{"formula": "Hf2Ti3N5", "sg": "R-3m", "case": "-1% biaxial strain in the (0001) plane", "xc": "PBE", "volume per atom [Å³ per atom]": 10.3}
{"formula": "YGaAlN₃", "sg": "Imm2, orthorhombic", "xc": "PBE", "volume per atom [Å³ per atom]": 11.2}
{"formula": "GaAl3N4", "sg": "P-43m", "xc": "r2SCAN", "volume per atom [Å³ per atom]": 10.7}
{"formula": "AgCuO", "sg": "Cmcm", "case": "-1.5% biaxial strain in the (100) plane", "xc": "PBEsol", "volume per atom [Å³ per atom]": 13.0}